| crystal | symmetry | theory | result |
|---|---|---|---|
| BaLa2Te4 | #227 | HSE06 | heat of formation -1.81 eV atom⁻¹ |
| Cs4PbSnGe2 | #82 | r2SCAN | cell volume per atom 43.8 Å³ per atom |
| LiInSi2N4 | #82 | r2SCAN | mass density 4.50 g/cc; energy relative to the most stable decomposition products 13 meV per atom; cohesive energy (E_coh) 5.06 eV atom⁻¹ |
| Zn3In2As2Se2S | #44 | r2SCAN | bulk modulus B 62 GPa |